Calculations on a Ga atom (neighbours O at 1.90, 1.98, 1.99, 2.03, 2.05 and 2.11 Å; nearest metal In at 3.04 Å; 2.22 Å from the defect) at interstitial H (charge +1; as a hydroxyl; nearest metals Ga at 2.2 Å, In at 2.6 Å, In at 3.0 Å, Ga at 3.1 Å and In at 3.2 Å) in non-crystalline In-Ga oxide of metal composition In:Ga = 3:1 with LAK ΔSCF on r2SCAN geometries (remark: not checked against measurements; a learned potential made the glass; without the cell's charged background, about 0.2 eV higher per unit of positive charge) yield a XPS chemical shift ΔE_b of the Ga 2p level relative to its mean in the defect-free film of 0.15 eV.

With r2SCAN ΔSCF, we obtain for the nearest metal to an H on metal at an O vacancy holding one H (charge +1) in non-crystalline Ga-Zn oxide of metal composition Ga:Zn = 1:1 (remark: not checked against measurements; a learned potential made the glass; without the cell's charged background, about 0.2 eV higher per unit of positive charge) an avg. ΔBE(Ga 2p) (14 Ga sites, vs. mean Ga BE of the defect-free film) of 0.24 eV, a ΔE_B(Ga 2p) relative to the Ga average in the defect-free film (minimum of 14 Ga sites) of -0.18 eV and a Ga 2p binding energy minus its mean over Ga atoms in the defect-free film, highest of 14 sites where the atom in question is Ga of 0.56 eV.

Calculations on the point defect Ir_Ga in GaP (gallium phosphide) (charge +2, atom: Ga with 4 P at 2.35 to 2.43 Å, 3.9 Å from the defect) with PBEsol ΔSCF on r2SCAN geometries (remark: such values missed their lab check, which had only other elements; one k-point can split like atoms by about 0.3 eV) yield a change in gallium 2p binding energy from its perfect-crystal value of 0.43 eV.

With HSE06 ΔSCF on r2SCAN geometries, we obtain for a Ga atom (with a share of the trapped electrons; neighbours O at 1.95, 1.97, 2.09 and 2.24 Å; nearest metal Zn at 2.34 Å; 3.68 Å from the defect) at interstitial H (charge -1; as a hydroxyl; nearest metals Zn at 2.5 Å, Ga at 2.5 Å, Zn at 2.6 Å, Ga at 2.8 Å and Ga at 3.0 Å) in amorphous Ga-Zn oxide (Ga:Zn = 5:1) (remark: not checked against measurements; a learned potential made the glass; metals trap two of the electrons; without the cell's charged background, about 0.2 eV higher per unit of positive charge) a XPS chemical shift ΔE_b of the Ga 2p level relative to its mean in the defect-free film of -1.19 eV.

Calculations on a Ga atom (bonded to 1 N at 1.91 Å and 4 O at 1.93 to 2.11 Å; bonded to the added N; 0.9 Å into the amorphous In3GaZn2O8 from the interface) at an O vacancy with added N (charge -1; 0.1 Å into the amorphous In3GaZn2O8 from the interface) in a stack of all-amorphous Al₂O₃-on-In₃GaZn₂O₈ stack with r2SCAN ΔSCF on HSE06 geometries (remark: atoms' shifts narrowly missed their lab check; one small model of the interface) yield a ΔBE(Ga 2p) vs. the interior mean of defect-free amorphous In₃GaZn₂O₈ of -0.18 eV.

With LAK ΔSCF on r2SCAN geometries, we obtain for a random atom in amorphous Ga-Zn oxide (Ga:Zn = 1:2) (defect-free) (remark: not checked against measurements; a learned potential made the glass) an average Ga 2p binding energy shift of 14 sites with respect to the Ga average in the defect-free film of -0.06 eV, a Ga 2p core-level shift (CLS) from the mean Ga 2p BE of the defect-free film, minimum across 14 sites of -0.62 eV, a Ga 2p chemical shift with respect to the average Ga 2p binding energy in the defect-free film, highest of 14 sites of 0.48 eV, a Ga 2p XPS BE shift variability between sites (1 SD, n = 14) of 0.32 eV, an average O 1s binding energy shift of 56 sites with respect to the O average in the defect-free film of 0.01 eV and an O 1s core-level shift (CLS) from the mean O 1s BE of the defect-free film, minimum across 56 sites of -0.83 eV.

With r2SCAN ΔSCF, we obtain for a Ga atom (with a share of the trapped electrons; neighbours O at 1.90, 1.94 and 2.01 Å; H at 2.07 Å; nearest metal Ga at 2.49 Å; 1.44 Å from the defect) at an O vacancy holding one H (charge -1; as H on metal; the missing O was bonded to 3 Ga; nearest metals Ga at 1.4 Å, Ga at 1.7 Å, Ga at 2.1 Å, Ga at 3.1 Å and Ga at 3.5 Å) in am-Ga₂O₃ (remark: not checked against measurements; a learned potential made the glass; metals trap two of the electrons; without the cell's charged background, about 0.2 eV higher per unit of positive charge) a XPS chemical shift ΔE_b of the Ga 2p level relative to its mean in the defect-free film of -0.82 eV.

Calculations on the Mg_Ga-S_N complex in GaN (gallium nitride) (charge 0, atom: Ga with 3 N at 1.91 to 1.92 Å and 1 S at 2.23 Å, 2.2 Å from the defect) with HSE06 ΔSCF on r2SCAN geometries (remark: such values missed their lab check, which had only other elements) yield a change in gallium 2p binding energy from its perfect-crystal value of 0.34 eV.

With r2SCAN ΔSCF, we obtain for a Ga atom (with a share of the trapped electrons; neighbours O at 1.87, 1.99 and 2.07 Å; nearest metal In at 2.62 Å; 1.78 Å from the defect) at an O vacancy holding one H (charge -1; as H on metal; the missing O was bonded to 2 In and 1 Ga; nearest metals In at 1.6 Å, Ga at 1.8 Å, In at 2.5 Å, Ga at 3.1 Å and Ga at 3.3 Å) in non-crystalline In-Ga oxide of metal composition In:Ga = 1:2 (remark: not checked against measurements; a learned potential made the glass; metals trap two of the electrons, and in HSE06 such forms are almost never as stable as charge +1; without the cell's charged background, about 0.2 eV higher per unit of positive charge) a XPS chemical shift ΔE_b of the Ga 2p level relative to its mean in the defect-free film of -0.32 eV.

With HSE06 ΔSCF on r2SCAN geometries, we obtain for a Ga atom (with a share of the trapped electrons; neighbours O at 1.87, 1.88 and 1.93 Å; nearest metal Zn at 2.46 Å; 1.42 Å from the defect) at an O vacancy (charge 0; the missing O was bonded to 1 In, 1 Ga and 1 Zn; nearest metals Ga at 1.4 Å, Zn at 1.6 Å, In at 2.1 Å, Zn at 3.3 Å and Zn at 3.4 Å) in a-In–Ga–Zn–O with cation ratio In:Ga:Zn = 5:1:3 (remark: not checked against measurements; a learned potential made the glass) a XPS chemical shift ΔE_b of the Ga 2p level relative to its mean in the defect-free film of -0.67 eV.

With r2SCAN ΔSCF, we obtain for a Ga atom (with a share of the trapped electrons; neighbours O at 1.88, 1.89 and 1.95 Å; nearest metal Zn at 2.46 Å; 1.91 Å from the defect) at an O vacancy (charge 0; the missing O was bonded to 1 Ga and 3 Zn; nearest metals Zn at 1.2 Å, Ga at 1.9 Å, Zn at 2.3 Å, Zn at 2.6 Å and Zn at 3.6 Å) in a-In–Ga–Zn–O with cation ratio In:Ga:Zn = 2:1:2 (remark: not checked against measurements; a learned potential made the glass) a XPS chemical shift ΔE_b of the Ga 2p level relative to its mean in the defect-free film of -0.74 eV.

With HSE06 ΔSCF on r2SCAN geometries, we obtain for Ga on Ti's site next to Mg on Ti's site in rutile TiO2 [P42/mnm] (charge -3, atom: Ga with 6 O at 1.93 to 2.00 Å, part of the defect) (remark: such values missed their lab check, which had only other elements) a Ga 2p BE shift referenced to the gallium-on-titanium defect with charge -1 of -0.11 eV.

With r2SCAN ΔSCF on HSE06 geometries, we obtain for a Ga atom (bonded to 1 H at 1.83 Å and 4 N at 1.96 to 2.02 Å; bonded to the added H; 4.2 Å into the GaN from the interface at the N face (000-1) of GaN) at interstitial H (charge -1; 4.9 Å into the GaN from the interface at the N face (000-1) of GaN) in a stack of Al2SiO5 on GaN(0001) (remark: atoms' shifts narrowly missed their lab check; one small model of the interface) a Ga 2p core-level shift (CLS) referenced to the same atom in the defect-free cell of -0.70 eV.

With r2SCAN ΔSCF on HSE06 geometries, we obtain for a Ga atom (bonded to 4 O at 1.80 to 2.01 Å and 1 F at 2.04 Å; bonded to the added F; 5.3 Å into the amorphous InGaZnO4 from the interface) at an O vacancy with added F (charge +1; 6.3 Å into the amorphous InGaZnO4 from the interface) in a stack of all-amorphous Al₂O₃-on-InGaZnO₄ stack (remark: atoms' shifts narrowly missed their lab check; one small model of the interface) a ΔBE(Ga 2p) vs. the interior mean of defect-free amorphous InGaZnO₄ of 0.47 eV.

Calculations on the Ga_As-Hᵢ complex in GaAs (gallium arsenide) (charge -1, atom: Ga with 1 H at 1.67 Å and 4 Ga at 2.35 to 3.00 Å, part of the defect) with r2SCAN ΔSCF (remark: such values missed their lab check, which had only other elements; one k-point can split like atoms by about 0.3 eV) yield a change in gallium 2p binding energy from its perfect-crystal value of -1.42 eV, an initial-state Ga 2p binding-energy shift with respect to the pristine crystal of -1.19 eV and a final-state term of the Ga 2p CLS (referenced to the defect-free bulk) of -0.23 eV.

With PBEsol ΔSCF on r2SCAN geometries, we obtain for the Ga_Zr-Ga_Zr complex in monoclinic zirconia [P2₁/c, no. 14] (charge 0, atom: Ga with 5 O at 1.88 to 2.35 Å, part of the defect) (remark: such values missed their lab check, which had only other elements) a Ga 2p BE shift referenced to the gallium-on-zirconium defect with charge -1 of 0.46 eV.